## rhombohedral ScO(11-20) surface in R-3m, 4.9-Å-thick slab
r2SCAN meta-GGA results
WF: 2.88 eV

## orthorhombic TaRh2(001) surface in Pnma, 4.1-Å-thick slab
r²SCAN+SOC results
WF: 4.24 eV

## monoclinic ordered Hf0.5Ti0.5Ge2(110) surface in C2/m, 11.8-Å-thick slab
DFT-LDA results
WF: 4.54 eV

## Co2AgAl in P3m1, (11-20) surface, 8.1 Å film
v2-sregTM results
WF: 4.37 eV

## rhombohedral SrNiAl2(11-20) surface in R3m, 10.5-Å-thick slab
HSE06 hybrid DFT results
WF: 3.45 eV

## trigonal Zr8NO2(10-10) surface in P-3m1, 5.8-Å-thick slab
HSE03 results
WF: 3.12 eV

## Ca6GaAl, (100) film, about 13 Å thick ({110} on the underlying tetragonal axes), with Cd for the outermost Al
HISS+SOC results
WF: 2.97 eV

## hexagonal Ni3Sn(0001) surface, 6.3-Å-thick slab
r2SCAN meta-GGA results
WF: 4.75 eV

## tetragonal HfGeSe(100) surface in P4/nmm, 7.4-Å-thick slab
DFT (PBEsol) results
WF: 4.53 eV

## monoclinic TaNi2Te3 in P21/m, atomically thin sheet, 1L
rVV10 results
WF: 4.62 eV

## tetragonal VWPd4(101) surface in P4/mmm, 10.6-Å-thick slab
r²SCAN+rVV10 results
remark: doubtful
WF: 4.56 eV

## cubic MgRhCuSn(110) surface in F-43m, 11.1-Å-thick slab
r²SCAN+SOC results
WF: 4.22 eV

## TiCoAl2 in R-3m, (11-20) surface, 4.1 Å film
r²SCAN+rVV10 results
WF: 4.07 eV

## YNiGe3 in Cmmm, (100) surface, 4.0 Å film
DFT (PBEsol) results
WF: 4.41 eV

## CoNi2Se4 in C2/m, (001) surface, 15.9 Å film
r²SCAN+SOC results
WF: 5.35 eV

## tetragonal Co2Ni(101) surface in I41/amd, 10.3-Å-thick slab
DFT (PBEsol) results
WF: 4.73 eV

## Zr3NbPd2, (110) film, about 10 Å thick ({110} on the underlying cubic axes), with Ni for the outermost Pd
r2SCAN meta-GGA results
WF: 3.85 eV

## orthorhombic MgNiIn(100) surface in Pnma, 12.8-Å-thick slab
HSE06 hybrid DFT results
WF: 3.98 eV

## tetragonal YRhAu2(100) surface in I4/mmm, 8.0-Å-thick slab
DFT (PBEsol) results
WF: 4.01 eV

## tetragonal TiAl8(100) surface in I4/mmm, 8.6-Å-thick slab
WC results
WF: 4.16 eV

## orthorhombic CrB(100) surface in Cmcm, 5.8-Å-thick slab
DFT-LDA results
WF: 4.67 eV
experimental value: CrB (Cmcm): work function = 3.02 eV (extrapolated to 0 K from linear high-temperature dependence)

## TaNbMo2 in P4/mmm, (110) surface, 9.0 Å film
HSE06 hybrid DFT results
WF: 4.61 eV

## orthorhombic MgPd2(001) surface in Pnma, 8.1-Å-thick slab
HSE06 hybrid DFT results
WF: 4.01 eV

## monoclinic Sc5SeS5(100) surface in C2/m, 5.5-Å-thick slab
r²SCAN+SOC results
WF: 3.42 eV

## Pt4Pd3 in Immm, (010) surface, 7.8 Å film
DFT (PBEsol) results
WF: 5.55 eV

## tetragonal LaY5Al4(110) surface in P4/mmm, 10.0-Å-thick slab
HSE06 hybrid DFT results
WF: 3.26 eV

## ordered Sc0.5Al0.5N, film, in (001) orientation,, thickness ≈ 8 Å, indexed as {100} in the underlying cubic cell, Y substituted for the outermost Sc
optB86b-vdW results
WF: 2.31 eV

## Ti3RuZn2, film, in (101) orientation,, film thickness ~9 Å, {310}-oriented with respect to the parent cubic axes
r2SCAN meta-GGA results
WF: 3.82 eV

## hexagonal YZrCu2Ga2(11-20) surface in P-6m2, 6.4-Å-thick slab
r2SCAN meta-GGA results
WF: 4.19 eV

## trigonal Pd4Cu3Al2(11-20) surface in P-3m1, 8.4-Å-thick slab
r2SCAN meta-GGA results
WF: 4.70 eV

## hexagonal SrAl2(11-20) surface in P6/mmm, 13.9-Å-thick slab
DFT-LDA results
WF: 3.89 eV

## orthorhombic BaPd5Ga2(010) surface in Immm, 10.6-Å-thick slab
HSEsol results
WF: 3.82 eV